DFT results

Crystal & Symmetry & Method & Result \\
\hline
Fr₄ZnAsP & R3m, #160 & HSE06 & density 5.341 g/cm³; mean distance to the nearest neighbour 3.096 Å; lattice constant a 6.357 Å; lattice constant c 28.34 Å; mean distance from P to its nearest neighbour 2.220 Å; mean distance from As to its nearest neighbour 2.321 Å \\
NbWHfC₃ & P3m1, #156 & r²SCAN & density 9.604 g/cm³; mean distance to the nearest neighbour 2.042 Å; lattice constant a 3.419 Å; lattice constant c 8.391 Å; mean distance from the Hf site to its 4 nearest neighbours 2.163 Å \\